DFT results

crystal, theory, remark, decadic logarithm of the forward rate coefficient in s⁻¹ at 200 °C, decadic logarithm of the forward rate coefficient in s⁻¹ at 300 °C, decadic logarithm of the forward rate coefficient in s⁻¹ at 400 °C, "300 °C reverse rate constant per site at unit coverages, log10(k/s⁻¹)"
the reaction TaH2(Cp)* → TaH2* + (Cp)* on N-terminated ε-TaN(10-11), harmonic transition-state theory on r2SCAN+rVV10//rev-vdW-DF2, the same calculation in rev-vdW-DF2 missed its lab check on barriers; a much lower path may exist; DFT didn't follow the whole path, -4.6, -1.5, 0.7, 7.0